Computed values

Within r2SCAN+U, VO (Pmmn) is found to have a free path beyond which half of the heat is carried at 300 K by the Boltzmann equation in r2SCAN+U of 76.1 nm and a share of the heat-carrying phonons' scattering that is by four-phonon collisions at 300 K by the Boltzmann equation in r2SCAN+U of 6.2 %.
sarcopside Fe3(PO4)2 (P21/c) was studied in r2SCAN+U, where its free path beyond which half of the heat is carried at 300 K by the Boltzmann equation in r2SCAN+U equals 31.4 nm and its share of the heat-carrying phonons' scattering that is by four-phonon collisions at 300 K by the Boltzmann equation in r2SCAN+U equals 8.5 %.
Within r2SCAN+U, NiTa2O6 (P42/mnm) is found to have a free path beyond which half of the heat is carried at 300 K by the Boltzmann equation in r2SCAN+U of 16.5 nm and a share of the heat-carrying phonons' scattering that is by four-phonon collisions at 300 K by the Boltzmann equation in r2SCAN+U of 15.0 %.
Y5Mo2O12 (#5) was studied in r2SCAN+U, where its free path beyond which half of the heat is carried at 300 K by the Boltzmann equation in r2SCAN+U equals 10.6 nm and its share of the heat-carrying phonons' scattering that is by four-phonon collisions at 300 K by the Boltzmann equation in r2SCAN+U equals 7.5 %.
Cr2SnSeO8 (#65) was studied in r2SCAN+U, where its free path beyond which half of the heat is carried at 300 K by the Boltzmann equation in r2SCAN+U equals 80.2 nm and its share of the heat-carrying phonons' scattering that is by four-phonon collisions at 300 K by the Boltzmann equation in r2SCAN+U equals 5.0 %.
Within r2SCAN+U, LiMnVO4 (#63) is found to have a free path beyond which half of the heat is carried at 300 K by the Boltzmann equation in r2SCAN+U of 21.4 nm, a share of the heat-carrying phonons' scattering that is by four-phonon collisions at 300 K by the Boltzmann equation in r2SCAN+U of 6.3 % and a share of the lattice thermal conductivity in r2SCAN+U at 300 K that is left in grains of 50 nm of 63.9 %.
normal spinel manganese gallate was studied in r2SCAN+U, where its free path beyond which half of the heat is carried at 300 K by the Boltzmann equation in r2SCAN+U equals 109.6 nm, its share of the heat-carrying phonons' scattering that is by four-phonon collisions at 300 K by the Boltzmann equation in r2SCAN+U equals 3.7 % and its rise in the lattice thermal conductivity in r2SCAN+U at 300 K with one isotope of each element equals 0.8 %.
Within r2SCAN+U, nickel orthosilicate (#227) is found to have a free path beyond which half of the heat is carried at 300 K by the Boltzmann equation in r2SCAN+U of 124.0 nm and a share of the heat-carrying phonons' scattering that is by four-phonon collisions at 300 K by the Boltzmann equation in r2SCAN+U of 3.0 %.
Within r2SCAN+U, BaNiF4 (Cmc21) is found to have a free path beyond which half of the heat is carried at 300 K by the Boltzmann equation in r2SCAN+U of 18.2 nm and a share of the heat-carrying phonons' scattering that is by four-phonon collisions at 300 K by the Boltzmann equation in r2SCAN+U of 16.8 %.
Within r2SCAN+U, Ca3Mn2O7 (Cmc21) is found to have a free path beyond which half of the heat is carried at 300 K by the Boltzmann equation in r2SCAN+U of 39.3 nm and a share of the heat-carrying phonons' scattering that is by four-phonon collisions at 300 K by the Boltzmann equation in r2SCAN+U of 9.3 %.
Ca2FePtO6 (#14) was studied in r2SCAN+U, where its free path beyond which half of the heat is carried at 300 K by the Boltzmann equation in r2SCAN+U equals 32.4 nm and its share of the heat-carrying phonons' scattering that is by four-phonon collisions at 300 K by the Boltzmann equation in r2SCAN+U equals 5.5 %.
Within r2SCAN+U, BaV4O9 (P2/c) is found to have a free path beyond which half of the heat is carried at 300 K by the Boltzmann equation in r2SCAN+U of 21.9 nm and a share of the heat-carrying phonons' scattering that is by four-phonon collisions at 300 K by the Boltzmann equation in r2SCAN+U of 8.4 %.
Mg8Mn3O11 (#166) was studied in r2SCAN+U, where its free path beyond which half of the heat is carried at 300 K by the Boltzmann equation in r2SCAN+U equals 10.4 nm and its share of the heat-carrying phonons' scattering that is by four-phonon collisions at 300 K by the Boltzmann equation in r2SCAN+U equals 9.4 %.
Within r2SCAN+U, CuWO3F2 (P21/m) is found to have a free path beyond which half of the heat is carried at 300 K by the Boltzmann equation in r2SCAN+U of 6.6 nm and a share of the heat-carrying phonons' scattering that is by four-phonon collisions at 300 K by the Boltzmann equation in r2SCAN+U of 17.3 %.
NiNbO3 (#2) was studied in r2SCAN+U, where its free path beyond which half of the heat is carried at 300 K by the Boltzmann equation in r2SCAN+U equals 53.1 nm and its share of the heat-carrying phonons' scattering that is by four-phonon collisions at 300 K by the Boltzmann equation in r2SCAN+U equals 4.1 %.
Within r2SCAN+U, Fe2Ga2Sb2O9 (#55) is found to have a free path beyond which half of the heat is carried at 300 K by the Boltzmann equation in r2SCAN+U of 83.8 nm and a share of the heat-carrying phonons' scattering that is by four-phonon collisions at 300 K by the Boltzmann equation in r2SCAN+U of 20.8 %.
Within r2SCAN+U, Ca2MnTiO6 (P21/c) is found to have a free path beyond which half of the heat is carried at 300 K by the Boltzmann equation in r2SCAN+U of 30.0 nm, a share of the heat-carrying phonons' scattering that is by four-phonon collisions at 300 K by the Boltzmann equation in r2SCAN+U of 7.3 % and a share of the lattice thermal conductivity in r2SCAN+U at 300 K that is left in grains of 50 nm of 63.9 %.
SrCuCdF7 (#14) was studied in r2SCAN+U, where its free path beyond which half of the heat is carried at 300 K by the Boltzmann equation in r2SCAN+U equals 6.1 nm and its share of the heat-carrying phonons' scattering that is by four-phonon collisions at 300 K by the Boltzmann equation in r2SCAN+U equals 16.8 %.
Zn2VO4 (Imma) was studied in r2SCAN+U, where its free path beyond which half of the heat is carried at 300 K by the Boltzmann equation in r2SCAN+U equals 52.4 nm and its share of the heat-carrying phonons' scattering that is by four-phonon collisions at 300 K by the Boltzmann equation in r2SCAN+U equals 8.3 %.